According to DFT-r2SCAN, a •N≡Si2Al dangling bond with an added H, near the interface of Si3N4 on polar-face Al0.25Ga0.75N (1.1 Å into the amorphous Si3N4 from interface 1, the metal face, (0001), of Al0.25Ga0.75N against Si3N4) (remark: one site in one model; a lower structure may be missing; the defect moves or rebonds away from this site; not checked against measurements) has a H binding energy, EF at the bottom of the Al0.25Ga0.75N conduction band, reference interstitial H 5.7 Å into amorphous Si3N4, positive when bound of -0.83 eV.